When an isolated [100] wire in vacuum, 0.63 nm in diameter, of Pt2Si (I4/mmm) (8-atom Pt5Si3 repeat unit) is calculated with RPBE on rescaled r2SCAN geometries (remark: not checked against measurements; partly reconstructed from the ideal cut), the energy per atom relative to the bulk crystal at 0 K (excess atoms referenced to diamond-structure Si) is 0.803 eV/atom and the nominal-area surface energy γ (0 K, excess atoms at the chemical potential of bulk Si in the diamond structure) is 1.28 J/m².